At the r²SCAN level, Ag3Cl2F6Ru (C2/m, No. 12) shows a F 2p electron count per atom (filled states) of 5.5 and an occupied F 2p band center relative to the valence band maximum of -4.87 eV.